PBEsol run on NbNi4Pd2Zn (P-4m2) finished: formation energy per atom = -0.31 eV atom⁻¹
r²SCAN run on CrTa2Zn (P4/mmm, No. 123) finished: average volume per atom = 15.3 A^3/atom
HSE06 run on In3Al2Sb3As2 (Cm), at 1.5 GPa finished: average volume per atom = 29.0 A^3/atom
PBEsol run on ordered Sr0.25Ca0.75O (Pm-3m, No. 221) finished: formation energy per atom = -2.97 eV atom⁻¹
BEEF-vdW run on Cr2Ta3 (I4/mmm, No. 139) finished: average volume per atom = 15.6 A^3/atom
r²SCAN run on Ta6WPd (I4/mmm) finished: density = 16.51 g cm⁻³, mean distance to the closest neighbouring atom = 2.808 Å, unit-cell edge length a = 4.562 Å, c-axis length = 13.30 Å, ⟨dNN⟩ (Ta site, 14-fold coordination) = 3.014 Å
PBEsol run on CrCo2Ni9 (P4/mmm) finished: C44 = 152.6 GPa, Voigt-Reuss-Hill Poisson ratio ν_VRH = 0.292, polycrystalline P-wave velocity = 6.397 km s⁻¹, transverse elastic wave velocity in the polycrystal = 3.467 km s⁻¹, Debye temperature (elastic) = 526.2 K
vdW-DF-cx run on HfMo3N4 (C2/m, No. 12) (remark: doubtful: it includes the strain energy of another functional's geometry) finished: formation energy per atom = -1.11 eV atom⁻¹
rVV10 run on O4Sb2Sr3Te2 (R-3m, No. 166) (remark: without LO-TO splitting) finished: ω_max(Γ) = 392 1/cm
rev-vdW-DF2 run on C24H20ClNO2Se2 (P-1) finished: direction-averaged hole mass mh (harmonic mean) = 5.419 m₀
SOGGA11 run on C4H5N3Se (P-1, No. 2) finished: direction-averaged hole mass mh (harmonic mean) = 4.516 m₀
SevenNet-l3i5 (machine-learned potential) run on Co2Mg4NiZn (R-3m, No. 166) finished: formation energy per atom = 0.04 eV atom⁻¹
r²SCAN run on AsIn4NP2 (Pm, No. 6) finished: G_Hill = 34.17 GPa, Hill Young's modulus EH = 88.86 GPa, Voigt-Reuss-Hill Poisson ratio ν_VRH = 0.300, Vickers hardness (empirical model) = 5.159 GPa, polycrystalline P-wave velocity = 4.707 km s⁻¹, transverse elastic wave velocity in the polycrystal = 2.514 km s⁻¹
r2SCAN+rVV10 run on CdCr2VO6 (R3), +3% uniaxial strain along [11-20] finished: maximum site-projected spin moment = 2.573 μB
HSE06 run on HfSe2 (P42/nmc) finished: electron band mass = 0.42 m₀
mBEEF run on FeSbO4 (ferric antimonate) (I41md, No. 109), spins ferromagnetic finished: maximum site-projected spin moment = 2.800 μB
r²SCAN run on BiNiO3 (bismuth nickel oxide) (R3c, No. 161) finished: average volume per atom = 11.3 A^3/atom
HSE06 run on Ba4NiO8Sb (Cmmm, No. 65) finished: maximum site-projected spin moment = 1.122 μB
HSE06 run on Ba2Cd2Cu2Te5 (P1, No. 1), P1 order with 56% unlike pairs finished: theoretical electronic band gap = 1.39 eV
PBEsol run on HgNaS (C2/m, No. 12) finished: direction-averaged hole mass mh (harmonic mean) = 0.719 m₀, G_Hill = 6.86 GPa, Hill Young's modulus EH = 18.13 GPa, Voigt-Reuss-Hill Poisson ratio ν_VRH = 0.322, polycrystalline P-wave velocity = 2.160 km s⁻¹
r2SCAN+D3(BJ)-ATM run on GaSiSnY (P4/mmm, No. 123), +3% biaxial strain in the (110) plane finished: density of electronic states g(E) within roughly 0.2 eV on either side of the Fermi level = 0.393 states/eV per atom, strain energy Es = 16.20 meV per atom, average in-plane normal stress (+ tensile, − compressive) = 3.908 GPa
HSE06 run on Cu5Ge (R32, No. 155), +0.75% uniaxial strain along [11-20] finished: theoretical electronic band gap = 0.00 eV
r²SCAN run on BaCaPb4 (Pnma), +3% biaxial strain in the (010) plane finished: average volume per atom = 35.2 A^3/atom
Stillinger-Weber (force field) run on ordered Cd0.6Hg0.4S0.2Se0.8 (R3m, No. 160) finished: average volume per atom = 27.3 A^3/atom